DFT results

According to PBE0-D3(BJ)//ωB97X-D3(BJ), the loss of H⁻ from BH2(PH3) on gas-phase electron attachment to leave neutral BH(PH3) (remark: not checked against measurements) has a thermochemical threshold energy at 0 K of 3.47 eV.
According to r²SCAN, a Ga atom (bonded to 4 O; 2.48 Å from the defect) at interstitial H (charge +1; as a hydroxyl; nearest metals Ga at 2.4 Å, Ga at 2.5 Å, In at 2.5 Å, Ga at 2.8 Å and Ga at 2.9 Å) in a-InGaO (In:Ga = 1:5) (remark: such values missed their lab check; a learned potential made the glass) has a quadrupole coupling C_Q of ⁷¹Ga of -13.3 MHz and a field-gradient asymmetry η of 0.55.
At the LAK + Landauer transport level, the asymmetric 46.8° grain boundary (1 -12 8)/(14 -3 2) (Σ19) in bcc Mo (remark: the same calculation in r2SCAN missed its lab check) shows a specific resistance of 1.00 fΩ m², a mean electron reflection probability (incident from the (1 -12 8) grain) of 53.0 %, a mean electron reflection probability (incident from the (14 -3 2) grain) of 54.8 % and a Landauer conductance per area of 0.5385 ×10¹⁵ S/m².
According to r²SCAN, monoclinic P21/c Hf0.5Zr0.5O2 co-doped with La (6.25%) and P (6.25%) on the cation sublattice (stress-free, one quasi-random Hf14Zr14La2P2O64 cell) (remark: not checked against measurements) has a shortest edge of the pseudocubic cell of 5.192 Å, a middle edge of the pseudocubic cell of 5.214 Å and a longest edge of the pseudocubic cell of 5.397 Å.
At the r2SCAN+rVV10 level, Mg-doped wurtzite ZnO with Mg on 16.7% of cation sites ((0001) film at -2% biaxial strain, one quasi-random Zn40Mg8O48 cell, uniform polarization reversal through the layered hexagonal structure) (remark: not checked against measurements) shows a switching barrier of 343.1 meV per formula unit and an energy of the reversed state relative to the start, with the dopants left in place of -0.1 meV per formula unit.
According to HSE06 on r2SCAN geometries, an O atom (bonded to 2 In and 2 Ga at 1.84 to 2.28 Å) in a-InGaZnO (In:Ga:Zn = 1:2:1) (defect-free, quenched sample 1) (remark: such values missed their lab check; a learned potential made the glass) has a quadrupole coupling C_Q of ¹⁷O of -1.95 MHz.
According to r2SCAN+rVV10//rev-vdW-DF2, *COH → *CO + *H on CoSi2(111) (Si-terminated) (remark: not checked against measurements) has a reaction energy (each species adsorbed separately) of -1.51 eV.
At the r²SCAN level, H_i in tetragonal perovskite BTO (remark: the perfect host is probably unstable at 0 K) shows a distance from the H atom to its nearest neighbour, O (charge +1) of 0.97 Å.
At the r²SCAN level, the F-43m GaAs host with beryllium incorporated at 1.56% of the gallium lattice positions (3.4×10²⁰ cm⁻³) (periodic array of neutral dopants, at the undoped r2SCAN lattice, no spin-orbit coupling) (remark: not checked against measurements) shows a shift of the valence band edge on doping (aligned at the host's cores) of 0.026 eV, a spectral weight kept by the valence band edge of 99 %, a share of the valence band edge on Be of 0.3 %, a shift of the conduction band edge on doping (aligned at the host's cores) of 0.037 eV, a spectral weight kept by the conduction band edge of 99 % and a share of the conduction band edge on Be of 0.3 %.
At the RPBE//r2SCAN+rVV10 level, the ligand transfer F* + AlCl3 → Cl* + AlFCl2, which hands Cl to a top Zr atom (originally bonded to 5 F and 3 O) on fluorinated monoclinic ZrO2(-111), with 18.0 F per nm² (1.33 nm² cell) (remark: r2SCAN+rVV10 missed its lab check on barriers; a higher saddle may lie on the way; the starting site has a lower form; the surface is metastable, as it has a lower form) shows an activation barrier (from the adsorbed state) of 0.97 eV, a transition-state energy (relative to the separated reactants) of 1.18 eV, a reverse barrier (from the adsorbed products) of 0.05 eV and an overall barrier (largest rise from any state to a later one, desorption included) of 1.18 eV.
According to harmonic transition-state theory on RPBE//rev-vdW-DF2, scission of surface-bound RuH(PF3) into surface-bound RuH and PF3 on Ru(0001) (remark: a bond is so stretched that an adsorbate may be little more than its pieces; a ligand is bound by another atom than usual; the barrier may be far too high, as the path may not begin at the reactant's lowest pose; the path may not begin at the reactant's pose; the saddle is mainly another motion than the bond's breaking) has a log10 of the forward rate constant in s⁻¹ (200 °C) of 7.5, a log10 of the forward rate constant in s⁻¹ (300 °C) of 8.4 and a log10 of the forward rate constant in s⁻¹ (400 °C) of 9.0.
At the PBEsol level, the band of the symmetric N-H stretch of weakly hydrogen-bonded NH2 bonded to Si (one mode per cell) at the reacting site after the step N-H* + MoO2Cl2 → N-MoO2Cl* + HCl on Si(100)-(2×1) with 0.5 ML NH2 and 0.5 ML H (one of each on every dimer, NH2 all on one side of the row) (1.2 nm² cell) (remark: the product may have lower forms) shows a mean length of the stretching bonds of 1.022 Å.
At the HISS level, a regular Zn–O bond near the a-SiO2/a-InGaZnO4 interface (model 2) (0.1 Å into the amorphous SiO2 from interface 1, total charge 0, reaction: Zn-O + H2O → Zn-OH + H-O) (remark: one path at one site in one model; not checked against measurements) shows a forward barrier of 0.09 eV, a reverse barrier of 0.71 eV and a reaction energy (final less initial state) of -0.62 eV.
At the PBE0-D3(BJ) level, the gas-phase reaction InH2(NEt2) → InH + HNEt2 shows a magnitude of the transition state's imaginary frequency of 1227 cm-1, a In-H distance in the transition state (breaking bond) of 1.770 Å, a In-N distance in the transition state (breaking bond) of 2.231 Å and a N-H distance in the transition state (forming bond) of 1.681 Å.
According to PBE0-D3(BJ)//ωB97X-D3(BJ), the gas-phase ion-pair formation e⁻ + HfCl(OMe) → Hf(OMe)⁺ + Cl⁻ + e⁻ (remark: not checked against measurements; the spin-orbit correction may lower a closed shell slightly too much) has a thermochemical threshold energy at 0 K of 7.73 eV.
At the r²SCAN level, an O atom (bonded to 1 In and 2 Ga; 3.96 Å from the defect) at interstitial H (charge +1; as a hydroxyl; nearest metals Ga at 2.4 Å, In at 2.6 Å, Ga at 2.9 Å, In at 3.0 Å and In at 3.2 Å) in amorphous In-Ga oxide (In:Ga = 1:1) (remark: such values missed their lab check; a learned potential made the glass) shows a quadrupole coupling C_Q of ¹⁷O of 5.10 MHz and a field-gradient asymmetry η of 0.41.